Simulation summary

Within PBEsol, SrCuMnGe₂ (I-4m2, no. 119) (+3% uniaxial strain along [001]) is found to have a lattice constant a of 4.170 Å, a lattice constant c of 10.75 Å, a density of 6.241 g/cm³, a mean distance to the nearest neighbour of 2.622 Å, a shortest distance from Mn to its first shell of neighbours of 2.463 Å and a longest distance from Mn to its first shell of neighbours of 2.463 Å.

Within rVV10, C₂₀H₈N₂S₄ (P2₁, no. 4) (at 4.5 GPa) (remark: without LO-TO splitting) is found to have a highest zone-center phonon frequency of 3227 cm⁻¹.